Formula; Space group; Method; Result
CeMn2I8; C2/m; r2SCAN+U+rVV10; "EFG V_zz (Mn) -1.34 ×10²¹ V/m²; quadrupole asymmetry parameter for manganese 0.42; Mn NQCC (absolute value) 10.7 MHz; highest ν_NQR(Mn) 3.10 MHz"
Rb2CeI4Br2; C2/m; r2SCAN+rVV10; "EFG V_zz (I) 11.9 ×10²¹ V/m²; quadrupole asymmetry parameter for iodine 0.53; I NQCC (absolute value) 198 MHz; highest ν_NQR(I) 56.6 MHz; EFG V_zz (Br) 7.09 ×10²¹ V/m²; quadrupole asymmetry parameter for bromine 0.73"
MgZn11Ga; C2/m; DFT (r2SCAN); "EFG V_zz (Mg) 0.30 ×10²¹ V/m²; quadrupole asymmetry parameter for magnesium 0.35; Mg NQCC (absolute value) 1.45 MHz; highest ν_NQR(Mg) 0.424 MHz; EFG V_zz (Ga) 1.52 ×10²¹ V/m²; quadrupole asymmetry parameter for gallium 0.58"
Mg2Co3Si; P6_3/mmc; DFT (r2SCAN); "EFG V_zz (Mg) -0.87 ×10²¹ V/m²; quadrupole asymmetry parameter for magnesium 0.00; Mg NQCC (absolute value) 4.20 MHz; highest ν_NQR(Mg) 1.26 MHz; EFG V_zz (Co) -1.59 ×10²¹ V/m²; quadrupole asymmetry parameter for cobalt 0.72"